{"formula": "loss of one O atom from adsorbed CHCHO to the Ru(10-15) surface, leaving C2H2* and O*", "xc": "harmonic transition-state theory on optB88-vdW//rev-vdW-DF2", "remark": "the same calculation in rev-vdW-DF2 missed its lab check on barriers", "lg(k_fwd/s⁻¹) at 200 °C": 6.7, "lg(k_fwd/s⁻¹) at 300 °C": 7.8, "lg(k_fwd/s⁻¹) at 400 °C": 8.6, "log10 of the reverse reaction rate per site in s⁻¹ at unit coverages and 300 °C": -2.1}
{"formula": "OH* + * → H* + O* on Mo(321), with * a surface site", "xc": "harmonic transition-state theory on r²SCAN+rVV10//rev-vdW-DF2", "remark": "the same calculation in rev-vdW-DF2 missed its lab check on barriers", "lg(k_fwd/s⁻¹) at 200 °C": 4.9, "lg(k_fwd/s⁻¹) at 300 °C": 6.3, "lg(k_fwd/s⁻¹) at 400 °C": 7.3, "log10 of the reverse reaction rate per site in s⁻¹ at unit coverages and 300 °C": -1.8}
{"formula": "the reaction CH2CHC* + O* → CH2CC* + OH* on Ir(211)", "xc": "harmonic transition-state theory on RPBE//rev-vdW-DF2", "log10 of the site-normalized forward rate constant in s⁻¹ at unit coverages, 200 °C": -4.3, "log10 of the site-normalized forward rate constant in s⁻¹ at unit coverages, 300 °C": -1.2, "log10 of the site-normalized forward rate constant in s⁻¹ at unit coverages, 400 °C": 1.0, "log10 of the reverse reaction rate per site in s⁻¹ at unit coverages and 300 °C": -2.4}
{"formula": "loss of one H atom from adsorbed CH3OH to the Rh(111) surface, leaving CH2OH* and H*", "xc": "harmonic transition-state theory on RPBE//rev-vdW-DF2", "lg(k_fwd/s⁻¹) at 200 °C": 4.1, "lg(k_fwd/s⁻¹) at 300 °C": 5.5, "lg(k_fwd/s⁻¹) at 400 °C": 6.5, "log10 of the reverse reaction rate per site in s⁻¹ at unit coverages and 300 °C": 6.6, "log10 of the probability of reaction per surface impingement from the gas at 300 °C": -10.7}
{"formula": "AlCl* → Al* + Cl* step on the (110) surface of CoAl with mixed Al/Co termination", "xc": "harmonic transition-state theory on optB88-vdW//rev-vdW-DF2", "remark": "the same calculation in rev-vdW-DF2 missed its lab check on barriers", "lg(k_fwd/s⁻¹) at 200 °C": 1.8, "lg(k_fwd/s⁻¹) at 300 °C": 3.7, "lg(k_fwd/s⁻¹) at 400 °C": 5.0, "log10 of the reverse reaction rate per site in s⁻¹ at unit coverages and 300 °C": 9.4, "log10 of the probability of reaction per surface impingement from the gas at 300 °C": 0.0}
{"formula": "reaction Cu(iPr-amd)* + O* → Cu* + CH3CH(CH3)NC(CH3)(O)NCH(CH3)CH3* on Cu(111)", "case": "iPr-amd: N,N'-diisopropylacetamidinate", "xc": "harmonic transition-state theory on RPBE//rev-vdW-DF2", "log10 of the site-normalized forward rate constant in s⁻¹ at unit coverages, 200 °C": -11.6, "log10 of the site-normalized forward rate constant in s⁻¹ at unit coverages, 300 °C": -7.4, "log10 of the site-normalized forward rate constant in s⁻¹ at unit coverages, 400 °C": -4.6, "log10 of the reverse reaction rate per site in s⁻¹ at unit coverages and 300 °C": 10.4}
{"formula": "reaction (Cp)* → cyclo[CCHCHCHCH]* + H* on Al-terminated γ-TiAl(110)", "xc": "harmonic transition-state theory on optB88-vdW//rev-vdW-DF2", "remark": "the same calculation in rev-vdW-DF2 missed its lab check on barriers", "lg(k_fwd/s⁻¹) at 200 °C": 2.5, "lg(k_fwd/s⁻¹) at 300 °C": 4.2, "lg(k_fwd/s⁻¹) at 400 °C": 5.5, "log10 of the reverse reaction rate per site in s⁻¹ at unit coverages and 300 °C": 4.0}
{"formula": "reaction SiH4* → SiH3* + H* on Ni/Si-terminated NiSi(111) precovered with 1.3 (Cp) per nm²", "case": "1.54 nm² surface supercell", "xc": "harmonic transition-state theory on r²SCAN+rVV10//rev-vdW-DF2", "remark": "the same calculation in rev-vdW-DF2 missed its lab check on clean surfaces' barriers; an adsorbed state may be short-lived; the barrier may be too low, as DFT didn't follow the whole path", "lg(k_fwd/s⁻¹) at 200 °C": 11.9, "lg(k_fwd/s⁻¹) at 300 °C": 11.6, "lg(k_fwd/s⁻¹) at 400 °C": 11.5}